Computed values

Crystal  Space group  System  Functional  Result  experiment
CuSeS  P213  -  vdW-DF3-opt2  computed band gap 0.00 eV  CuSeS (phase not stated): band gap = 0 eV (a metal, no gap)
Pd3Sb  I-4, no. 82  -  r²SCAN  energy of formation -0.37 eV per atom  -
F7Lu2Rb  C2/c, no. 15  -  r²SCAN  energy of formation -4.10 eV per atom  -
InMnPd2  Fm-3m, no. 225  -  r²SCAN  energy of formation -0.56 eV per atom  -
CuF6Pb2  Cmcm, no. 63  -  r²SCAN  density 7.53 g/cm³; cohesive energy 3.93 eV/atom  -
LiAlSiTe4  I-4  -  r²SCAN+rVV10  energy of formation -0.50 eV per atom  -
CrLiS2  Pnnm, no. 58  -  r²SCAN+rVV10  net moment 0.00 μB per atom  -
AuKTe  Cmcm, no. 63  -  HSEsol  computed least direct gap 2.77 eV; density 5.79 g/cm³  -
CoF4  Cmc2_1, no. 36  -  r²SCAN  density 2.62 g/cm³; energy above competing phases 67 meV/atom; cohesive energy 3.39 eV/atom  -
Hf2Ir2Sn  P3m1  -  GGA-PBE  net moment 0.00 μB per atom  -
Ti8Ni8In3  P4/m  -  r²SCAN  volume 15.2 Å³ per atom  -
Os3ReTh2  P6_3/mmc, no. 194  -  r²SCAN  net moment 0.00 μB per atom  -
Be7Mn6  R-3m, no. 166  double counting: fixed, kelvin: 600  PBEsol+DMFT at 600 K with a fixed double counting  magnetic ions' share of the states at the poorer edge of the gap by DMFT, taken as 0 if there is no gap or a wide band sets it 0.0 %  -
Cr5Rb6S8  I4mm, no. 107  -  r²SCAN  energy of formation -1.07 eV per atom  -
AlFeLa2O6  P2_1/c, no. 14  element: Fe  PBEsol+U+V (U and V by linear response)  largest moment of an atom by PBEsol+U+V 3.87 μB  -
Ba2CoSb2  Ibam, no. 72  -  r²SCAN+rVV10  density 5.55 g/cm³; energy above competing phases 157 meV/atom; cohesive energy 3.83 eV/atom; states at Fermi level 0.41 per eV per atom  -
AlN5Si2Zn2  C222_1, no. 20  -  GGA-PBE  density 4.48 g/cm³; energy above competing phases 14 meV/atom; cohesive energy 4.98 eV/atom  -
BeCaH4  Cmcm, no. 63  -  PBE0  computed least direct gap 5.86 eV; density 1.39 g/cm³  -
CrO(SO4)  Cm  -  r²SCAN+U  computed band gap 0.81 eV  -
CuF7V  C2/m, no. 12  -  r²SCAN+U  density 3.38 g/cm³  -
RbBaF3  R-3  -  r²SCAN  energy of formation -3.57 eV per atom  -
RbYTe4  P4/nbm  -  r²SCAN+rVV10  density 5.41 g/cm³; energy above competing phases -6 meV/atom; cohesive energy 3.64 eV/atom  -
CaSi2  P63/mmc  -  r²SCAN  density 2.52 g/cm³; energy above competing phases 77 meV/atom; cohesive energy 4.16 eV/atom; states at Fermi level 0.29 per eV per atom  CaSi2 (C12, R-3m): density = 2.5 g/cm³
CsLu3O4F2  P-3m1  -  HSEsol  volume 15.1 Å³ per atom  -